r2SCAN+U predicts that Au2F8Ni [P21/c] has an average volume of nickel atoms by Bader partitioning of 8.9 Å³, an average volume of gold atoms by Bader partitioning of 17.2 Å³ and an average volume of fluorine atoms by Bader partitioning of 13.5 Å³.
r2SCAN predicts that L21 GaIr2Mn has an Ir–Ga nearest-neighbor distance of 2.62 Å and an Ir–Mn nearest-neighbor distance of 2.62 Å.
r2SCAN shifted to the HSE06 gap predicts that AcCs3O8V2 [P-3m1] has a real part of the refractive index at 589 nm with the electric field perpendicular to c of 1.85 and a c-axis refractive index at 589 nm of 1.88.
r2SCAN gives PdRh3Te6 [R3] a R(450 nm) of 53 %, a R(550 nm) of 52 %, a R(633 nm) of 50 % and a R(650 nm) of 50 %.
r2SCAN gives Li8BaAg4 [I4/mmm] a Li–Ag nearest-neighbor distance of 2.79 Å, a dNN(Li–Li) of 2.82 Å and a Li–Ba nearest-neighbor distance of 3.40 Å.
r2SCAN predicts that Yb3Pd2Ga9 [Immm] has a L* value of 82, a CIELAB a* of -2, a b* of 3 and a C* (CIELAB color) of 3.
HSE06 gives HfMgMoO6 [P42nm] a theoretical band gap Eg of 3.08 eV.
r2SCAN gives InPt2Sc4 [P63/mmc] a V/N of 20.2 Å^3/atom.